Crystal; System; Functional; Remark; Result
pair of neutral Fe and Ru atoms in vacuum; state: lowest found, energy reference: free atoms; scalar-relativistic ωB97M-V; not checked against measurements; "interaction energy at a separation of 0.6 Å 996.8 eV; interaction energy at a separation of 0.7 Å 535.1 eV; interaction energy at a separation of 0.8 Å 299.1 eV; interaction energy at a separation of 0.9 Å 173.6 eV; interaction energy at a separation of 1 Å 102.4 eV; interaction energy at a separation of 1.1 Å 60.15 eV"
pair of neutral B and Tl atoms in vacuum; state: lowest found, energy reference: free atoms; scalar-relativistic CCSD(T); not checked against measurements; "interaction energy at a separation of 0.6 Å 391.5 eV; interaction energy at a separation of 0.7 Å 229.9 eV"
pair of neutral Fe and Cs atoms in vacuum; state: lowest found, energy reference: free atoms; scalar-relativistic Hartree-Fock; not checked against measurements; "interaction energy at a separation of 2.2 Å 4.516 eV; interaction energy at a separation of 2.4 Å 3.054 eV; interaction energy at a separation of 2.6 Å 2.040 eV"
pair of neutral Zr and Ta atoms in vacuum; state: lowest found, energy reference: free atoms; scalar-relativistic PBE0; "not checked against measurements; lacks spin-orbit coupling, which matters here"; "interaction energy at a separation of 1.1 Å 132.9 eV; interaction energy at a separation of 1.2 Å 82.02 eV; interaction energy at a separation of 1.3 Å 49.75 eV; interaction energy at a separation of 1.4 Å 29.18 eV; interaction energy at a separation of 1.5 Å 16.18 eV; interaction energy at a separation of 1.6 Å 8.128 eV"
pair of neutral Al and Cr atoms in vacuum; state: lowest found, energy reference: free atoms; scalar-relativistic Hartree-Fock; not checked against measurements; "interaction energy at a separation of 0.45 Å 897.4 eV; interaction energy at a separation of 0.5 Å 663.9 eV; interaction energy at a separation of 0.6 Å 394.8 eV; interaction energy at a separation of 0.7 Å 253.4 eV; interaction energy at a separation of 0.8 Å 167.2 eV; interaction energy at a separation of 0.9 Å 108.1 eV"
pair of neutral Mn and Pd atoms in vacuum; state: lowest found, energy reference: free atoms; scalar-relativistic Hartree-Fock; not checked against measurements; "interaction energy at a separation of 1.2 Å 51.89 eV; interaction energy at a separation of 1.3 Å 35.49 eV; interaction energy at a separation of 1.4 Å 23.77 eV; interaction energy at a separation of 1.5 Å 15.97 eV; interaction energy at a separation of 1.6 Å 10.24 eV; interaction energy at a separation of 1.8 Å 3.930 eV"
an isolated pair of neutral Ba and Ta atoms; lowest electronic state found, relative to the separate atoms; scalar-relativistic r2SCAN; not checked against measurements; "interaction energy at a separation of 0.4 Å 8599.8 eV; interaction energy at a separation of 0.45 Å 5939.6 eV; interaction energy at a separation of 0.5 Å 4247.0 eV; interaction energy at a separation of 0.6 Å 2325.8 eV; interaction energy at a separation of 0.7 Å 1331.3 eV; interaction energy at a separation of 0.8 Å 790.1 eV"
an isolated pair of neutral Zn and Ga atoms; lowest electronic state found, relative to the separate atoms; scalar-relativistic PBE0; not checked against measurements; "interaction energy at a separation of 2 Å 0.964 eV; interaction energy at a separation of 2.2 Å 0.095 eV; interaction energy at a separation of 2.4 Å -0.255 eV"
pair of neutral C and Zr atoms in vacuum; state: lowest found, energy reference: free atoms; scalar-relativistic r2SCAN; "not checked against measurements; r2SCAN's free Zr atom has a configuration that isn't the lowest in CCSD(T)"; "interaction energy at a separation of 1.3 Å 2.435 eV; interaction energy at a separation of 1.4 Å -1.118 eV; interaction energy at a separation of 1.5 Å -3.141 eV"
pair of neutral Al and Sb atoms in vacuum; state: lowest found, energy reference: free atoms; scalar-relativistic Hartree-Fock; not checked against measurements; "interaction energy at a separation of 0.2 Å 11650.6 eV; interaction energy at a separation of 0.25 Å 7189.1 eV; interaction energy at a separation of 0.3 Å 4789.1 eV; interaction energy at a separation of 0.35 Å 3339.5 eV; interaction energy at a separation of 0.45 Å 1703.9 eV; interaction energy at a separation of 0.5 Å 1261.7 eV"
pair of neutral Ca and Kr atoms in vacuum; state: lowest found, energy reference: free atoms; scalar-relativistic PBE0; not checked against measurements; "interaction energy at a separation of 2 Å 4.678 eV; interaction energy at a separation of 2.2 Å 2.441 eV; interaction energy at a separation of 2.4 Å 1.338 eV; interaction energy at a separation of 2.6 Å 0.788 eV; interaction energy at a separation of 2.8 Å 0.498 eV; interaction energy at a separation of 3 Å 0.330 eV"
pair of neutral Mo and Lu atoms in vacuum; state: lowest found, energy reference: free atoms; scalar-relativistic Hartree-Fock; not checked against measurements; "interaction energy at a separation of 0.35 Å 10002.3 eV; interaction energy at a separation of 0.4 Å 6852.4 eV; interaction energy at a separation of 0.45 Å 4807.8 eV; interaction energy at a separation of 0.5 Å 3384.7 eV; interaction energy at a separation of 0.6 Å 1763.2 eV; interaction energy at a separation of 0.7 Å 997.7 eV"
pair of neutral Ne and Cs atoms in vacuum; state: lowest found, energy reference: free atoms; scalar-relativistic ωB97M-V; "not checked against measurements; the basis may hold a barely bound electron too tightly"; interaction energy at a separation of 0.35 Å 2779.2 eV
pair of neutral Cu and Ta atoms in vacuum; state: lowest found, energy reference: free atoms; scalar-relativistic MP2; "not checked against measurements; lacks spin-orbit coupling, which matters here"; "interaction energy at a separation of 1.5 Å 11.32 eV; interaction energy at a separation of 1.6 Å 6.609 eV; interaction energy at a separation of 1.8 Å 1.642 eV; interaction energy at a separation of 2 Å -0.548 eV; interaction energy at a separation of 2.2 Å -1.394 eV"
pair of neutral Mn and Mo atoms in vacuum; state: lowest found, energy reference: free atoms; scalar-relativistic LDA; not checked against measurements; "interaction energy at a separation of 0.6 Å 953.1 eV; interaction energy at a separation of 0.7 Å 520.2 eV; interaction energy at a separation of 0.8 Å 284.8 eV; interaction energy at a separation of 0.9 Å 159.9 eV; interaction energy at a separation of 1 Å 90.85 eV; interaction energy at a separation of 1.1 Å 50.92 eV"
pair of neutral I and Pt atoms in vacuum; state: lowest found, energy reference: free atoms; scalar-relativistic CCSD(T); "not checked against measurements; lacks spin-orbit coupling, which matters here"; "interaction energy at a separation of 1.2 Å 138.7 eV; interaction energy at a separation of 1.3 Å 88.48 eV; interaction energy at a separation of 1.4 Å 55.65 eV; interaction energy at a separation of 1.5 Å 34.47 eV; interaction energy at a separation of 1.6 Å 20.70 eV; interaction energy at a separation of 1.8 Å 5.928 eV"
an isolated pair of neutral C and Pb atoms; lowest electronic state found, relative to the separate atoms; scalar-relativistic CCSD(T); not checked against measurements; interaction energy at a separation of 0.7 Å 265.4 eV
pair of neutral Sr and Re atoms in vacuum; state: lowest found, energy reference: free atoms; scalar-relativistic ωB97M-V; not checked against measurements; "interaction energy at a separation of 0.35 Å 9645.7 eV; interaction energy at a separation of 0.4 Å 6628.2 eV; interaction energy at a separation of 0.45 Å 4667.3 eV; interaction energy at a separation of 0.5 Å 3312.3 eV; interaction energy at a separation of 0.6 Å 1742.1 eV; interaction energy at a separation of 0.7 Å 994.6 eV"
an isolated pair of neutral Te and Ba atoms; lowest electronic state found, relative to the separate atoms; scalar-relativistic r2SCAN; not checked against measurements; "interaction energy at a separation of 1.4 Å 78.68 eV; interaction energy at a separation of 1.5 Å 55.59 eV; interaction energy at a separation of 1.6 Å 39.05 eV; interaction energy at a separation of 1.8 Å 18.75 eV; interaction energy at a separation of 2 Å 7.628 eV; interaction energy at a separation of 2.2 Å 1.374 eV"
pair of neutral Sc and Hg atoms in vacuum; state: lowest found, energy reference: free atoms; scalar-relativistic MP2; not checked against measurements; "interaction energy at a separation of 1.1 Å 112.7 eV; interaction energy at a separation of 1.2 Å 75.08 eV; interaction energy at a separation of 1.3 Å 50.77 eV; interaction energy at a separation of 1.4 Å 34.70 eV; interaction energy at a separation of 1.5 Å 24.01 eV; interaction energy at a separation of 1.6 Å 16.78 eV"
pair of neutral N and Ge atoms in vacuum; state: lowest found, energy reference: free atoms; scalar-relativistic PBE0; not checked against measurements; interaction energy at a separation of 1.5 Å -2.880 eV
pair of neutral F and Cd atoms in vacuum; state: lowest found, energy reference: free atoms; scalar-relativistic r2SCAN; not checked against measurements; "interaction energy at a separation of 0.5 Å 865.5 eV; interaction energy at a separation of 0.6 Å 479.7 eV; interaction energy at a separation of 0.7 Å 279.8 eV; interaction energy at a separation of 0.8 Å 169.9 eV; interaction energy at a separation of 0.9 Å 105.8 eV; interaction energy at a separation of 1 Å 66.74 eV"
an isolated pair of neutral Li and C atoms; lowest electronic state found, relative to the separate atoms; scalar-relativistic CCSD(T); not checked against measurements; "interaction energy at a separation of 0.05 Å 3907.0 eV; interaction energy at a separation of 0.07 Å 2528.3 eV; interaction energy at a separation of 0.1 Å 1550.6 eV; interaction energy at a separation of 0.125 Å 1122.1 eV; interaction energy at a separation of 0.15 Å 849.2 eV; interaction energy at a separation of 0.2 Å 524.9 eV"
pair of neutral Cu and Ag atoms in vacuum; state: lowest found, energy reference: free atoms; scalar-relativistic MP2; not checked against measurements; "interaction energy at a separation of 0.9 Å 229.5 eV; interaction energy at a separation of 1 Å 145.8 eV; interaction energy at a separation of 1.1 Å 93.11 eV; interaction energy at a separation of 1.2 Å 58.49 eV; interaction energy at a separation of 1.3 Å 36.41 eV; interaction energy at a separation of 1.4 Å 22.36 eV"
an isolated pair of neutral Mg and Os atoms; lowest electronic state found, relative to the separate atoms; scalar-relativistic Hartree-Fock; "not checked against measurements; lacks spin-orbit coupling, which matters here"; "interaction energy at a separation of 0.9 Å 172.7 eV; interaction energy at a separation of 1 Å 111.6 eV; interaction energy at a separation of 1.1 Å 72.34 eV; interaction energy at a separation of 1.2 Å 47.73 eV; interaction energy at a separation of 1.3 Å 32.20 eV; interaction energy at a separation of 1.4 Å 22.36 eV"
pair of neutral Al and Ru atoms in vacuum; state: lowest found, energy reference: free atoms; scalar-relativistic CCSD(T); not checked against measurements; "interaction energy at a separation of 1.2 Å 37.01 eV; interaction energy at a separation of 1.3 Å 22.94 eV; interaction energy at a separation of 1.4 Å 13.62 eV; interaction energy at a separation of 1.5 Å 7.540 eV; interaction energy at a separation of 1.6 Å 3.626 eV; interaction energy at a separation of 2 Å -1.906 eV"
pair of neutral Be and N atoms in vacuum; state: lowest found, energy reference: free atoms; scalar-relativistic CCSD(T); not checked against measurements; "interaction energy at a separation of 0.6 Å 55.05 eV; interaction energy at a separation of 0.7 Å 35.82 eV; interaction energy at a separation of 0.8 Å 21.74 eV; interaction energy at a separation of 0.9 Å 11.73 eV; interaction energy at a separation of 1 Å 5.682 eV; interaction energy at a separation of 1.1 Å 2.257 eV"
pair of neutral V and In atoms in vacuum; state: lowest found, energy reference: free atoms; scalar-relativistic MP2; not checked against measurements; "interaction energy at a separation of 0.7 Å 588.1 eV; interaction energy at a separation of 0.8 Å 354.6 eV; interaction energy at a separation of 0.9 Å 225.1 eV; interaction energy at a separation of 1 Å 147.9 eV; interaction energy at a separation of 1.1 Å 99.12 eV; interaction energy at a separation of 1.2 Å 67.08 eV"
pair of neutral Ag and Cd atoms in vacuum; state: lowest found, energy reference: free atoms; scalar-relativistic ωB97M-V; not checked against measurements; "interaction energy at a separation of 1.4 Å 48.16 eV; interaction energy at a separation of 1.5 Å 31.19 eV; interaction energy at a separation of 1.6 Å 20.09 eV; interaction energy at a separation of 1.8 Å 8.084 eV; interaction energy at a separation of 2 Å 2.939 eV; interaction energy at a separation of 2.2 Å 0.769 eV"
pair of neutral Cl and Ar atoms in vacuum; state: lowest found, energy reference: free atoms; scalar-relativistic r2SCAN; not checked against measurements; "interaction energy at a separation of 2.8 Å 0.000 eV; interaction energy at a separation of 3 Å -0.030 eV"
pair of neutral Be and I atoms in vacuum; state: lowest found, energy reference: free atoms; scalar-relativistic PBE0; not checked against measurements; "interaction energy at a separation of 1.6 Å 1.643 eV; interaction energy at a separation of 1.8 Å -1.491 eV; interaction energy at a separation of 2 Å -2.681 eV"
an isolated pair of neutral Lu and Tl atoms; lowest electronic state found, relative to the separate atoms; scalar-relativistic MP2; "not checked against measurements; lacks spin-orbit coupling, which matters here"; "interaction energy at a separation of 1.2 Å 131.3 eV; interaction energy at a separation of 1.3 Å 86.98 eV; interaction energy at a separation of 1.4 Å 58.24 eV; interaction energy at a separation of 1.5 Å 39.04 eV; interaction energy at a separation of 1.6 Å 26.22 eV; interaction energy at a separation of 1.8 Å 11.61 eV"